DFT results

a Si-centred dangling bond with O₂Si back-bonds near the interface of SiO₂ on Si(001), model #2 (0.9 Å into the amorphous SiO2 from interface 1, Fermi level at the VBM of Si, against H2 molecules) was studied in r2SCAN (remark: one site in one model; a nearby site is lower; a lower state of another sort isn't counted; not checked against measurements), where its formation energy from the H-passivated site (charge 0) equals 1.42 eV and its formation energy from the H-passivated site (charge -1) equals 2.47 eV. a dangling bond on a Si atom back-bonded to two Si atoms and one O atom near the HfO₂/SiO₂/Si(001) interface (model 2) (0.6 Å into the Si from interface 4, the lower (001) face of Si against SiO2, Fermi level at the VBM of Si, against H2 molecules) was studied in HSE06 (remark: one site in one model; not checked against measurements), where its formation energy from the H-passivated site (charge +1) equals 1.18 eV, its formation energy from the H-passivated site (charge 0) equals 1.38 eV and its formation energy from the H-passivated site (charge -1) equals 2.51 eV. a Si dangling bond (backed by three C) near the interface of SiO2 on the polar faces of 4H-SiC (0.8 Å into the 4H-SiC from interface 1, the Si face, (0001), of 4H-SiC against SiO2, Fermi level at the VBM of 4H-SiC, against H2 molecules) was studied in HISS (remark: one site in one model; not checked against measurements), where its formation energy from the H-passivated site (charge +1) equals -0.55 eV, its formation energy from the H-passivated site (charge 0) equals 1.45 eV and its formation energy from the H-passivated site (charge -1) equals 4.99 eV.